When the Zn_Ge defect in rutile germanium dioxide [P4_2/mnm, No. 136] (total magnetization (μB): 1 for q = -1, 0 for q = -2) is calculated with HSE06 (remark: such values missed their lab check), the structural relaxation energy of the q = -1 state from the atomic positions of the q = -2 state is 0.69 eV, the electron–phonon coupling strength (Huang–Rhys factor) in charge state -1, from the geometry of charge state -2 is 9.7, the ħΩ (charge -1, -1/-2 configuration coordinate) is 59 meV, the structural relaxation energy of the q = -2 state from the atomic positions of the q = -1 state is 0.74 eV, the electron–phonon coupling strength (Huang–Rhys factor) in charge state -2, from the geometry of charge state -1 is 10 and the ħΩ (charge -2, -1/-2 configuration coordinate) is 63 meV.